{"formula": "O_C near the 4H-SiC(11-20)/SiO2 interface", "case": "2.5 Å into the 4H-SiC from interface 1", "xc": "TASK", "remark": "one site in one model; one charge is only metastable; the same calculation in HSE06 missed its lab check", "transition level above valence band of 4H-SiC (+2/+1) [eV]": -0.74}